compound	symmetry	system	functional	remark	result
the aqueous conversion of [Mn(C2H7NO)(H2O)4]²⁺ (octahedral, sextet, ligand bound by 1 alcohol OH and 1 amine N, protonated at coordinated alcohol O) to [Mn(C2H7NO)(H2O)5]²⁺ (octahedral, sextet, ligand bound by 1 amine N, protonated at alcohol O)	-	balanced by liquid water; ligand, in any protonation state: ethanolamine	PBE0-D3(BJ)/SMD//B3LYP-D4 with no outer waters	not checked against measurements	standard Gibbs energy change at 25 °C 14.4 kJ/mol
the gas-phase reaction Hf(OMe)3(OiPr) → Hf(OH)(OMe)3 + propene	-	-	PBE0-D3(BJ)	-	magnitude of the transition state's imaginary frequency 1821 cm-1; C-H distance in the transition state (breaking bond) 1.314 Å; O-C distance in the transition state (breaking bond) 2.013 Å; O-H distance in the transition state (forming bond) 1.342 Å
lithium- and titanium-codoped wurtzite AlN, with 2.08% and 4.17% of cation sites occupied, respectively	-	zero stress, one Al₄₅Ti₂LiN₄₈ special quasirandom structure (SQS), single-domain	r2SCAN+rVV10	this method missed its lab check	piezoelectric constant d33 6.2 pm/V; piezoelectric constant d31 -2.4 pm/V; piezoelectric constant d15 -2.5 pm/V; piezoelectric constant d33,f of a clamped film (along c) 4.67 pm/V
aqueous etch step in which HF cleaves the Si-O bond of SiF₂-O in the ring cluster SiF₂O(SiH₂O)₂ used to model strained SiO₂	-	3 additional explicit water molecules, 1 M etchant, associative mechanism	ωB97M-V/C-PCM//B3LYP-D4	this method missed its lab check	Gibbs energy of the reactant complex relative to the separated reactants (25 °C) 27.1 kJ/mol; Gibbs energy of the first transition state relative to the separated reactants (Si-F forms and 2 H transfers, 25 °C) 49.6 kJ/mol; Gibbs energy of the intermediate relative to the separated reactants (adduct, 25 °C) 43.2 kJ/mol; Gibbs energy of the second transition state relative to the separated reactants (Si-O breaks and H transfer, 25 °C) 38.7 kJ/mol; Gibbs energy of the product complex relative to the separated reactants (25 °C) 24.8 kJ/mol
Si(111), with one H on each top Si atom	-	ordered monolayer of the alkyne C14H26 (Si-H* + R-C≡CH → Si-CH=CHR*, R = dodecyl), 3.91 molecules per nm², 2 per cell	rev-vdW-DF2	this kind of calculation missed its lab check; such changes were mostly too negative	change in work function on coating (the step in the vacuum level, with no band bending) -0.98 eV
polar orthorhombic (Pca21) Hf₀.₅Zr₀.₅O₂ with Zn on 9.38% of the cation sites and compensating vacancies on 4.69% of the O sites	-	fully relaxed (zero stress), one Zr₁₅Hf₁₄Zn₃O₆₁ SQS realization, single ferroelectric domain, Voigt axes 1 ∥ long lattice vector and 3 ∥ P counted from fluorite	LDA	not checked against measurements; linear only in small strains	piezoelectric constant d33 -3.1 pm/V; piezoelectric constant d31 5.4 pm/V; piezoelectric constant d32 -4.7 pm/V; piezoelectric constant d15 9.9 pm/V; piezoelectric constant d24 17.1 pm/V; piezoelectric constant d33,f of a clamped film (along c) -3.08 pm/V
reactant complex of the gas-phase reaction Ru(tmm)(CO)2 + Si(OH)(CH3)(OSiH3)2 → RuH(OSi(CH3)(OSiH3)2)(tmm)(CO)2	-	singlet; second reactant: a molecular model of a silanol beside a methyl; surface modeled: a low-k organosilicate; tmm: trimethylenemethane	ωB97M-V//ωB97X-D3(BJ)	not checked against measurements	enthalpy at 298 K relative to the separated reactants -129.4 kJ/mol
beta-gallium oxide	C2/m, #12	V_O–V_O center, O sites: CN = 3 to Ga, d_avg = 1.87 Å, and CN = 3 to Ga, d_avg = 1.87 Å, M = 1 μB (q = +1), 0 μB (q = 0), metastable at q = +1	HISS	one charge is never the lowest (negative U); such values missed their lab check	relaxation energy (charge +1, from the geometry of charge 0) 1.41 eV; Huang Rhys factor (charge +1, from the geometry of charge 0) 46; effective phonon energy (charge +1, along the +1/0 configuration coordinate) 26 meV; relaxation energy (charge 0, from the geometry of charge +1) 1.57 eV; Huang Rhys factor (charge 0, from the geometry of charge +1) 43; effective phonon energy (charge 0, along the +1/0 configuration coordinate) 33 meV
aqueous cleavage of the As-O bond of As(OH)2-OAs(OH)2 (a cluster model of the native oxide of a III-V compound of As) by H2O2 (keeping its O-O bond)	-	with 3 extra explicit water molecules and 1 M etchant, via an associative route other than the lowest route identified	ωB97M-V/C-PCM//B3LYP-D4	this method missed its lab check	Gibbs energy barrier at 25 °C (largest rise from the reactants or any minimum reached first) 105.9 kJ/mol
water-solvated [Ge(C₂O₄)₂(H₂O)₂] complex	-	octahedral, singlet, ligand bound by 4 carboxyl O; ligand, in any protonation state: oxalate	B3LYP-D4/C-PCM with no outer waters	-	shortest bond length from Ge to the ligand's carboxyl O 1.865 Å; longest bond length from Ge to the ligand's carboxyl O 1.886 Å; bond length from Ge to water 1.984 Å
amorphous InGaZnO₄ capped with amorphous SiO₂	-	O atom (bonded to 2 Si at 1.67 to 1.68 Å and 1 In at 2.34 Å; 5.4 Å from the defect's centre; 2.9 Å into the amorphous SiO2 from the interface) at an O vacancy (charge +2; 1.3 Å into the amorphous InGaZnO4 from the interface) in a stack	HSE06	one small model of the interface; includes a wider rearrangement of the stack; atoms move off their sites	intrinsic-atomic-orbital (IAO) charge of O (ground state) -0.88 e
α-quartz silica	P3₂21, #154	F_O center, total magnetic moment 0 μB for q = +1 and 1 μB for q = 0	HSE06	one charge is never the lowest (negative U); one vibration describes it poorly; such barriers missed their lab check, and real ones can be far lower	classical capture barrier from the configuration-coordinate curves (hole capture at charge 0) 1.48 eV